Simulation summary

| formula | system | functional | remark | initial-state oxygen 1s core-electron binding energy minus its mean value in the film without defects [eV] | initial-state O 1s core-level binding energy shift relative to the same atom in the defect-free structure [eV] |
|---|---|---|---|---|---|
| a-In–Ga–Zn–O with cation ratio In:Ga:Zn = 3:2:1 | O atom (bonded to 2 In and 2 Ga; 3.62 Å from the defect) at interstitial H (charge -1; as H on metal; nearest metals In at 1.8 Å, Ga at 2.4 Å, Ga at 2.9 Å, In at 2.9 Å and Zn at 3.0 Å) | r²SCAN | not checked against measurements; a learned potential made the glass; usually not the lowest form at this charge; without the cell's charged background, about 0.2 eV higher per unit of positive charge; with the core hole its sign may differ | 0.17 | -0.18 |
| amorphous In-Ga oxide (In:Ga = 1:2) | O atom (bonded to 1 In and 2 Ga; to 2 In and 2 Ga without the defect; 3.12 Å from the defect) at interstitial H (charge +1; as a hydroxyl; nearest metals Ga at 2.3 Å, In at 2.7 Å, Ga at 3.1 Å, In at 3.3 Å and Ga at 3.3 Å) | r²SCAN | not checked against measurements; a learned potential made the glass; without the cell's charged background, about 0.2 eV higher per unit of positive charge; with the core hole its sign may differ | 0.23 | 0.12 |
| a-In–Ga–Zn–O with cation ratio In:Ga:Zn = 1:3:6 | O atom (bonded to 1 Ga and 3 Zn; 3.61 Å from the defect) at an O vacancy with one H 2.9 Å away (charge -1; as H on metal; the missing O was bonded to 1 Ga and 2 Zn; the metals nearest to the vacant site are Ga at 1.5 Å, Zn at 1.7 Å, Zn at 1.8 Å, Zn at 2.7 Å and Ga at 3.3 Å) | r²SCAN | not checked against measurements; a learned potential made the glass; metals trap two of the electrons, and in HSE06 such forms are almost never as stable as charge +1; without the cell's charged background, about 0.2 eV higher per unit of positive charge; with the core hole its sign may differ | -0.23 | -0.06 |
| amorphous In-Zn-O with In:Zn = 2:1 | O atom (bonded to 3 In and 1 Zn; 2.77 Å from the defect) at interstitial H (charge -1; as H on metal; nearest metals Zn at 1.9 Å, In at 2.0 Å, Zn at 2.1 Å, Zn at 2.8 Å and In at 3.3 Å) | r²SCAN | not checked against measurements; a learned potential made the glass; usually not the lowest form at this charge; without the cell's charged background, about 0.2 eV higher per unit of positive charge; with the core hole its sign may differ | -0.24 | -0.21 |